{"compound": "Mn3CoAl4", "space_group": "P4/mmm", "method": "r2SCAN", "elastic shear modulus [GPa]": 88.2, "modulus of elasticity [GPa]": 205, "Poisson ratio (ν)": 0.16, "ρ_calc [g/cm^3]": 5.21, "K [GPa]": 99.8, "universal anisotropy index A^U": 1.3}
{"compound": "NiZn3", "space_group": "P63/mmc", "method": "r2SCAN", "average partial charge on nickel by Bader partitioning [e]": -0.31, "average partial charge on zinc by Bader partitioning [e]": 0.10}